{"compound": "AlSb", "space_group": "F-43m", "system": "vacancy on Sb's site, charge +3", "method": "r2SCAN meta-GGA", "remark": "a lower structure may have been missed; this charge state may not be the stable one", "vacancy–Al distance (4 nearest Al atoms) [angstrom]": 3.29}